DFT results

RuAl (Pm-3m), free-standing 0.63 nm thick (110) film, 3 atomic layers, with 7.9 F atoms/nm² adsorbed in an ordered layer on the top face, 300 K, current along [001] by RPBE on rescaled r2SCAN geometries (remark: not checked against measurements) -> width-normalised Sharvin conductance G$_{Sh}$/W 7.86 G₀/nm, area-normalized ballistic conductance 0.951 ×10¹⁵ S/m², ballistic conductance per unit area relative to bulk 0.766, ratio of electrical conductivity to that of the bulk for a common constant relaxation time 0.531, G$_{bal}$/G$_{bal}$,clean along the same crystal direction 0.942
HfO$_{2}$:Be (3.12 cat%) in the monoclinic P21/c phase with compensating V_O on 1.56% of sites, clamped to the polar phase's (001) plane at 0% biaxial strain, in its own lowest orientation, one quasi-random Hf31BeO63 cell by r2SCAN+rVV10 (remark: not checked against measurements) -> shortest axis of the pseudocubic unit cell 5.032 angstrom, intermediate axis length of the pseudocubic unit cell 5.232 angstrom, longest edge of the pseudocubic cell 5.243 angstrom
low-density amorphous structure of InGaZnO$_{4}$ at 5.24 grams per cubic centimetre, O atom (bonded to 1 In, 1 Ga and 2 Zn at 1.85 to 2.16 Å), defect-free, quenched sample 2 by r2SCAN with semicore states (remark: such values missed their lab check; a learned potential made the glass; the sign means little, as η is near 1) -> C_Q(¹⁷O) 2.66 MHz
a Ge dangling bond (backed by two Ge and one Si) near the interface of SiO2 on relaxed Si0.25Ge0.75(001), 0.5 Å into the Si0.25Ge0.75 from interface 2, total charge 0, reaction: Ge• + H2O → Ge-OH + H by HSE06 hybrid DFT (remark: one path at one site in one model; the released atom ends up bonded, not free; not checked against measurements) -> E$_{a}$,fwd 1.51 eV, energy of the transition state relative to the final state 0.81 eV, total-energy change from initial to final state 0.70 eV
diffusion of the pair of substitutional Ge and a vacancy on Si sites along the Σ19 (331)[1-10] symmetric tilt grain boundary in diamond-cubic Si, charge 0 by r2SCAN meta-GGA (remark: not checked against measurements; not relaxed in its magnetic state) -> energy barrier to migration along [1-10] 1.51 eV, energy barrier to migration along [11-6] 1.98 eV, excess migration barrier over bulk for the easiest direction 0.99 eV, migration barrier in the easiest direction minus the bulk's, plus the segregation energy -0.10 eV
gas-phase dissociative electron attachment e⁻ + VCl3(OEt) → VCl3 + OEt⁻ by PBE0-D3(BJ)//ωB97X-D3(BJ) (remark: not checked against measurements) -> thermochemical threshold E$_{th}$(0 K) 1.67 eV
amorphous indium-zinc oxide (1:1 In:Zn), In atom (neighbours O at 2.09, 2.09, 2.11, 2.23, 2.29 and 2.59 Å; nearest metal Zn at 2.89 Å; 4.53 Å from the defect) at interstitial H (charge 0; as H on metal; nearest metals Zn at 1.8 Å, Zn at 1.8 Å, Zn at 2.9 Å, Zn at 3.1 Å and In at 3.6 Å) by LAK on r2SCAN geometries (remark: a learned potential made the glass; this form is never the stable one in HSE06) -> spin-up minus spin-down s-electron count in the atomic PAW sphere -0.001 electrons, on-site p spin magnetisation within the PAW radius 0.000 electrons, d component of the site-projected spin magnetisation (PAW sphere) 0.001 electrons
AlN(0001), with NH2 on three in four of the top Al atoms and NH3 on the rest, reaction N-H* + HfCp(NMe2)3 → N-Hf(C5H5)(NMe2)2* + HNMe2 (HfCp(NMe2)3 = (cyclopentadienyl)tris(dimethylamido)hafnium), 1.00 nm² cell, gas at 10 Pa by transition-state theory on HSE06-D3(BJ)//r2SCAN+rVV10 (remark: r2SCAN+rVV10 missed its lab check on sticking probabilities; an upper limit; the final products' energy is unknown; the polar slab has an unscreened field; the product isn't quite the equation's) -> common logarithm of the net per-site reaction rate in s⁻¹ at 150 °C, competition from other reactions ignored -21.1, common logarithm of the net per-site reaction rate in s⁻¹ at 250 °C, competition from other reactions ignored -17.9, common logarithm of the net per-site reaction rate in s⁻¹ at 350 °C, competition from other reactions ignored -15.7, common logarithm of the net per-site reaction rate in s⁻¹ at 450 °C, competition from other reactions ignored -14.1